KRbSn2SO2 [C2/m]
functional: SCAN
remark: doubtful: it includes the strain energy of another functional's geometry
energy of mixing ΔE_mix (reference states: KRbSn2O3 and KRbSn2S3, both in space group R-3m): 17.18 meV/atom